* amorphous Al95Sr5 oxynitride with 33% N: r²SCAN with HSE06's shift (remark: a learned potential made the glass) calculated Tauc bandgap Eg 4.39 eV, real part of the refractive index at 633 nm 1.822
* amorphous Hf92Si8 oxide: r²SCAN with HSE06's shift (remark: a learned potential made the glass) calculated Tauc bandgap Eg 5.56 eV, real part of the refractive index at 633 nm 2.050
* amorphous Hf0.64Mg0.3La0.06O1.67: r²SCAN with HSE06's shift (remark: a learned potential made the glass) calculated Tauc bandgap Eg 5.64 eV, real part of the refractive index at 633 nm 1.985
* amorphous SiBOxNy (Si:B = 79:21, O:N = 82:18): r²SCAN with HSE06's shift (remark: a learned potential made the glass) calculated Tauc bandgap Eg 5.64 eV, real part of the refractive index at 633 nm 1.548
* amorphous HfZrOxNy (Hf:Zr = 86:14, O:N = 88:12): r²SCAN with HSE06's shift (remark: a learned potential made the glass) calculated Tauc bandgap Eg 4.14 eV, real part of the refractive index at 633 nm 2.224
* amorphous Ta65Al20Hf15 oxide: r²SCAN with HSE06's shift (remark: a learned potential made the glass) calculated Tauc bandgap Eg 4.83 eV, real part of the refractive index at 633 nm 2.001
* amorphous Zr0.52Al0.48O1.76: r²SCAN with HSE06's shift (remark: a learned potential made the glass) calculated Tauc bandgap Eg 5.26 eV, real part of the refractive index at 633 nm 1.986
* amorphous Hf0.74Zr0.09Te0.17O2: r²SCAN with HSE06's shift (remark: a learned potential made the glass) calculated Tauc bandgap Eg 4.38 eV, real part of the refractive index at 633 nm 2.107
* amorphous SiCaOxNy (Si:Ca = 52:48, O:N = 67:33): r²SCAN with HSE06's shift (remark: a learned potential made the glass) calculated Tauc bandgap Eg 5.00 eV, real part of the refractive index at 633 nm 1.782
* amorphous ZrHfScOxNy (Zr:Hf:Sc = 52:37:11, O:N = 51:49): r²SCAN with HSE06's shift (remark: a learned potential made the glass) calculated Tauc bandgap Eg 3.17 eV, real part of the refractive index at 633 nm 2.552
* amorphous Al0.36Hf0.36Ti0.28O1.82: r²SCAN with HSE06's shift (remark: a learned potential made the glass) calculated Tauc bandgap Eg 4.25 eV, real part of the refractive index at 633 nm 2.077
* amorphous Hf0.5La0.5O1.75: r²SCAN with HSE06's shift (remark: a learned potential made the glass) calculated Tauc bandgap Eg 5.41 eV, real part of the refractive index at 633 nm 2.064
* amorphous Zr0.67Ta0.33O2.165: r²SCAN with HSE06's shift (remark: a learned potential made the glass) calculated Tauc bandgap Eg 4.80 eV, real part of the refractive index at 633 nm 2.192
* amorphous Hf0.54Ta0.3Nb0.16O2.23: r²SCAN with HSE06's shift (remark: a learned potential made the glass) calculated Tauc bandgap Eg 4.41 eV, real part of the refractive index at 633 nm 2.162
* amorphous Hf45Nb24Si23Al8 oxide: r²SCAN with HSE06's shift (remark: a learned potential made the glass) calculated Tauc bandgap Eg 4.59 eV, real part of the refractive index at 633 nm 1.957
* amorphous La0.4Si0.34Hf0.26O1.8: r²SCAN with HSE06's shift (remark: a learned potential made the glass) calculated Tauc bandgap Eg 5.87 eV, real part of the refractive index at 633 nm 1.881